Calculated properties

Au4Ag (110) surface in C2/m, 10.3 Å slab by r²SCAN -> density of states within about 0.2 eV of the Fermi level 0.249 states/eV per atom
Zr3Ru2Si4 in C2/m by r²SCAN -> density of states within about 0.2 eV of the Fermi level 0.446 states/eV per atom
TaFeSi in Pnma, (100) surface, 12.2 Å film by PBEsol -> density of states within about 0.2 eV of the Fermi level 0.804 states/eV per atom, spin polarisation near the Fermi level -8.56 %, largest spin moment on one atom 1.143 μB
Pt2AgGa2 (101) surface in P4/mbm, 10.5 Å slab by r²SCAN -> density of states within about 0.2 eV of the Fermi level 0.327 states/eV per atom
TiMo6 (100) surface in Fmmm, 6.3 Å slab by LDA (remark: doubtful) -> density of states within about 0.2 eV of the Fermi level 1.220 states/eV per atom
Ag2RhCl6 in R-3 by r2SCAN+D3(BJ) -> density of states within about 0.2 eV of the Fermi level 1.147 states/eV per atom
Sc3Rh (010) surface in Pnma, 8.4 Å slab by r²SCAN -> density of states within about 0.2 eV of the Fermi level 1.350 states/eV per atom
Mg6Ir2Ag (10-10) surface in P-3m1, 7.9 Å slab by TASK (remark: doubtful) -> density of states within about 0.2 eV of the Fermi level 0.380 states/eV per atom
LaPtGe2 in Cmcm by r2SCAN+SOC -> density of states within about 0.2 eV of the Fermi level 0.347 states/eV per atom
NbAuAl (100) surface in I4mm, 8.9 Å slab by PBEsol -> density of states within about 0.2 eV of the Fermi level 0.589 states/eV per atom
NbIr (101) surface in P4/mmm, 4.6 Å slab by r²SCAN (remark: doubtful: the cells may differ in a second way, such as a distortion that only some of them made, so their differences needn't come from the stated change) -> density of states within about 0.2 eV of the Fermi level 0.828 states/eV per atom
Mg2La3In4 (010) surface in C2/m, 7.4 Å slab by HSE06 -> density of states within about 0.2 eV of the Fermi level 0.736 states/eV per atom
PtAgCu2 in P4/mmm, (110) surface, 7.9 Å film by r2SCAN+SOC (remark: doubtful) -> density of states within about 0.2 eV of the Fermi level 0.485 states/eV per atom
Zr3NbC2N2 (11-20) surface in P-6m2, 6.3 Å slab by r²SCAN -> density of states within about 0.2 eV of the Fermi level 0.554 states/eV per atom
Hf4CN3 in P-3m1 by PBEsol -> density of states within about 0.2 eV of the Fermi level 0.242 states/eV per atom, shear modulus (Hill average) 168.2 GPa, Young's modulus (Hill average) 416.6 GPa, elastic constant C11 527.0 GPa, elastic constant C12 155.4 GPa, elastic constant C13 111.5 GPa
Ba6Mg5Ag (010) surface in Cmmm, 9.0 Å slab by PBEsol (remark: doubtful) -> density of states within about 0.2 eV of the Fermi level 1.147 states/eV per atom